formula	space group	system	method	result	experimental value
Y₈C₃N	R3̄m, No. 166	point defect Hf(Y) (next to 2 C and 1 N), 12.5% Hf substitution	r²SCAN	cell length a 7.088 Å; c-axis length 17.84 Å; mean distance between the dopant and its 3 nearest neighbours 2.202 Å; per-atom volume change ΔV/V0 -4.231 %	-
AlMoHf₆	I4/mmm, No. 139	-	r²SCAN	cell length a 4.566 Å; c-axis length 15.64 Å; ρ 12.16 g cm⁻³; mean nearest-neighbour distance 2.946 Å; smallest interatomic separation 2.885 Å	-
TlKO₂	R3̄m, No. 166	-	HSE06	cell length a 3.434 Å; c-axis length 18.35 Å; ρ 7.322 g cm⁻³; mean nearest-neighbour distance 2.413 Å; smallest interatomic separation 2.306 Å	a = 3.43, c = 18.3 Å (α-NaFeO2 type)
monoclinic Gd₂O₃	C2/m, No. 12	point defect Eu(Gd) (site 2 of 3), 1-in-12 replacement	PBEsol	cell length a 13.97 Å; length of lattice vector b 3.547 Å; c-axis length 8.698 Å; mean distance between the dopant and its 7 nearest neighbours 2.396 Å; per-atom volume change ΔV/V0 0.156 %	-
CoTiSi	P6̄2m, No. 189	point defect Cd(Ti), 1-in-9 replacement	r²SCAN	cell length a 6.002 Å; c-axis length 3.712 Å; mean distance between the dopant and its 15 nearest neighbours 2.838 Å; per-atom volume change ΔV/V0 1.240 %	-
U₂N₂Te	I4/mmm, No. 139	point defect C(N), 1-in-10 replacement	PBEsol	cell length a 3.830 Å; c-axis length 12.35 Å; mean distance between the dopant and its 4 nearest neighbours 2.239 Å; per-atom volume change ΔV/V0 -0.053 %	-
Sn₂CoY₆	P31m, No. 157	-	r²SCAN	cell length a 8.279 Å; c-axis length 4.125 Å	-
In₅CoHf	P4/mmm, No. 123	point defect Al(In) (12-fold site), 1-in-20 replacement	r²SCAN	cell length a 4.448 Å; c-axis length 7.229 Å; mean distance between the dopant and its 12 nearest neighbours 3.077 Å; per-atom volume change ΔV/V0 -1.216 %	-
InLaPo₂	Amm2, No. 38	-	HSE06	cell length a 4.758 Å; length of lattice vector b 4.540 Å; c-axis length 12.33 Å; ρ 8.373 g cm⁻³; mean nearest-neighbour distance 3.138 Å; smallest interatomic separation 2.949 Å	-
AlB2-type YB₂	-	point defect Rh(Y), 1-in-8 replacement	r²SCAN	cell length a 3.238 Å; c-axis length 3.824 Å; mean distance between the dopant and its 12 nearest neighbours 2.638 Å; per-atom volume change ΔV/V0 -4.738 %	-
MoTa₇	Cmmm, No. 65	point defect Hf(Ta) (next to 8 Ta), 14.3% Hf substitution	r²SCAN	cell length a 6.755 Å; length of lattice vector b 13.04 Å; c-axis length 3.301 Å; mean distance between the dopant and its 8 nearest neighbours 2.944 Å; per-atom volume change ΔV/V0 2.754 %	-
hcp Ni	-	point defect Ir(Ni), 1-in-36 replacement	r²SCAN	cell length a 2.456 Å; c-axis length 4.084 Å; mean distance between the dopant and its 12 nearest neighbours 2.499 Å; per-atom volume change ΔV/V0 1.298 %	-
BiIn	P4/nmm, No. 129	point defect Pt(In), 1-in-16 replacement	PBEsol	cell length a 4.925 Å; c-axis length 4.771 Å; mean distance between the dopant and its 12 nearest neighbours 3.438 Å; per-atom volume change ΔV/V0 -1.212 %	-
FeZnO3	R-3	Ga substituting for Zn, 1 in 8	r²SCAN	cell length a 5.017 Å; c-axis length 13.68 Å; mean distance between the dopant and its 3 nearest neighbours 1.934 Å; per-atom volume change ΔV/V0 -0.030 %	-
Ga₆Rh₄Y	P6̄m2, No. 187	-	r²SCAN	cell length a 7.322 Å; c-axis length 3.819 Å	-
Zr5P2S4	R-3m	-	r²SCAN+D3(BJ)	cell length a 3.610 Å; c-axis length 56.11 Å	-